First-principles data

Calculations on glassy Si29.9Ta3O67.2 with r²SCAN (remark: a learned potential made the glass) yield a formation energy of -2.902 eV/atom. With r2SCAN+D3, we obtain for a-Te₀.₅₆₇Sb₀.₂₁Si₀.₁₆Se₀.₀₆₃ (remark: a learned potential made the glass) a formation energy of -0.027 eV/atom. With r²SCAN, we obtain for amorphous Si53Sr40Sc7 oxide (remark: a learned potential made the glass) a formation energy of -3.165 eV/atom. Calculations on glassy SiO$_{2}$-Al$_{2}$O$_{3}$-TiO$_{2}$ (molar ratio 88.3:6.4:5.3) with r²SCAN (remark: a learned potential made the glass) yield a formation energy of -2.934 eV/atom. With r²SCAN, we obtain for amorphous silicon lanthanum oxynitride (La/(Si+La) = 0.29, N/(N+O) = 0.28) (remark: a learned potential made the glass) a formation energy of -2.592 eV/atom. With r²SCAN, we obtain for amorphous silicon tantalum magnesium oxynitride (Ta/(Si+Ta+Mg) = 0.13, Mg/(Si+Ta+Mg) = 0.05, N/(N+O) = 0.39) (remark: a learned potential made the glass) a formation energy of -2.076 eV/atom. With r²SCAN, we obtain for amorphous silicon aluminum oxynitride (Al/(Si+Al) = 0.43, N/(N+O) = 0.33) (remark: a learned potential made the glass) a formation energy of -2.296 eV/atom. With r²SCAN, we obtain for a-Si₀.₄₄Sr₀.₄₄Al₀.₁₂O₁.₅ (remark: a learned potential made the glass) a formation energy of -3.159 eV/atom. With r²SCAN, we obtain for amorphous Si61Al30Ti9 oxynitride with 7% N (remark: a learned potential made the glass) a formation energy of -2.821 eV/atom. With r²SCAN, we obtain for amorphous silicon yttrium titanium oxynitride (Y/(Si+Y+Ti) = 0.37, Ti/(Si+Y+Ti) = 0.05, N/(N+O) = 0.12) (remark: a learned potential made the glass) a formation energy of -3.022 eV/atom. Calculations on a-Se₀.₅₁₅As₀.₃₃S₀.₁₀₅Ge₀.₀₅ with r2SCAN+D3 (remark: a learned potential made the glass) yield a formation energy of -0.068 eV/atom. Calculations on amorphous tantalum silicon yttrium titanium oxynitride (Si/(Ta+Si+Y+Ti) = 0.36, Y/(Ta+Si+Y+Ti) = 0.13, Ti/(Ta+Si+Y+Ti) = 0.1, N/(N+O) = 0.31) with r²SCAN (remark: a learned potential made the glass) yield a formation energy of -2.406 eV/atom. Calculations on a-Te₀.₇₂₁Si₀.₁₄Se₀.₀₈₉Ga₀.₀₅ with r2SCAN+D3 (remark: a learned potential made the glass) yield a formation energy of -0.031 eV/atom. With r2SCAN+D3, we obtain for a-S₀.₆₁₆Ge₀.₂₄Te₀.₁₄₄ (remark: a learned potential made the glass) a formation energy of -0.175 eV/atom. With r²SCAN, we obtain for a-Al₀.₅₁Sr₀.₂₉Si₀.₂O₁.₄₆ (remark: a learned potential made the glass) a formation energy of -3.174 eV/atom. Calculations on amorphous silicon aluminum yttrium oxynitride (Al/(Si+Al+Y) = 0.31, Y/(Si+Al+Y) = 0.07, N/(N+O) = 0.26) with r²SCAN (remark: a learned potential made the glass) yield a formation energy of -2.475 eV/atom. With r2SCAN+D3, we obtain for a-S₀.₆₈Ge₀.₂₂Si₀.₁ (remark: a learned potential made the glass) a formation energy of -0.372 eV/atom. Calculations on a-As₀.₃₇Te₀.₂₈₁Se₀.₂₂₉Ga₀.₁₂ with r2SCAN+D3 (remark: a learned potential made the glass) yield a formation energy of -0.086 eV/atom. Calculations on amorphous Si82Y18 oxynitride with 15% N with r²SCAN (remark: a learned potential made the glass) yield a formation energy of -2.732 eV/atom. Calculations on amorphous silicon strontium scandium oxynitride (Sr/(Si+Sr+Sc) = 0.26, Sc/(Si+Sr+Sc) = 0.25, N/(N+O) = 0.22) with r²SCAN (remark: a learned potential made the glass) yield a formation energy of -2.806 eV/atom. Calculations on a-Si₀.₄₉Y₀.₂₉Sc₀.₂₂O₁.₇₅ with r²SCAN (remark: a learned potential made the glass) yield a formation energy of -3.339 eV/atom. Calculations on amorphous silicon yttrium titanium oxynitride (Y/(Si+Y+Ti) = 0.37, Ti/(Si+Y+Ti) = 0.09, N/(N+O) = 0.17) with r²SCAN (remark: a learned potential made the glass) yield a formation energy of -2.924 eV/atom. Calculations on amorphous Mg50Si40Ta10 oxynitride with 35% N with r²SCAN (remark: a learned potential made the glass) yield a formation energy of -2.229 eV/atom. Calculations on amorphous silicon titanium scandium oxynitride (Ti/(Si+Ti+Sc) = 0.1, Sc/(Si+Ti+Sc) = 0.06, N/(N+O) = 0.1) with r²SCAN (remark: a learned potential made the glass) yield a formation energy of -2.739 eV/atom.